Task: estimate the vdW-DF-cx result for a (10-10) slab of trigonal CoNi2Cu2 [P-3m1, No. 164] (8.6 Å film).
Answer: vacuum work function 4.27 eV

Task: estimate the MS-B86bl result for Re_Mo in tetragonal MoCoNi2Si5 [I-4m2, No. 119] (1 in 5).
Answer: density of states within about 0.4 eV of the Fermi energy 0.429 states/eV per atom

Task: estimate the PBEsol result for Te_S^{0} in rhombohedral La8AsTe4S3 [R-3m, No. 166] (32-atom cell, from the pure elements).
Answer: ΔEf 1.55 eV

Task: estimate the PBEsol result for Pd_Ru in rhombohedral RuTlF6 [R-3, No. 148] (1 in 4).
Answer: total spin moment per cell 8 μB and maximum atom-resolved spin moment 1.637 μB

Task: estimate the PET-MAD-S 1.6 (machine-learned potential) result for Cd2ZnTe3 [C2].
Answer: bulk modulus B0 41 GPa

Task: estimate the PBEsol result for a (110) slab of orthorhombic Nb2Sn3 [Cmce, No. 64] (11.2 Å film).
Answer: surface energy γ 1.21 J/m^2

Task: estimate the HSE06 result for the (100) surface of YZrGe [P4/nmm] (4.1 Å film).
Answer: vacuum work function 3.11 eV

Task: estimate the r2SCAN result for V_Se^{0} (site 3 of 4) in a sheet of Zr3TaSe8 (36-atom cell, from the pure elements).
Answer: ΔEf 2.71 eV